Crystal & Symmetry & Case & Method & Remark & Result \\
\hline
MnAl2O4 spinel & Fd-3m & neutral Al vacancy, 28-atom cell & DFT-PBEsol & doubtful & net spin magnetic moment per cell 0.000 Bohr magnetons; maximum local spin moment 3.793 Bohr magnetons \\
TiSSe & P-6m2 & bromine replacing selenium (BrSe), 1 in every 8 substituted & PBE+D3(BJ) & doubtful & DOS near EF (about ±0.4 eV) 0.439 states/eV per atom \\
FeNiPt2 & P4/mmm & - & DFT-r2SCAN & - & net magnetic moment μ 1.27 μB per atom \\
CoNiCu & Imm2 & (010) surface, 5.4 Å film & DFT-PBEsol & - & WF 4.55 eV \\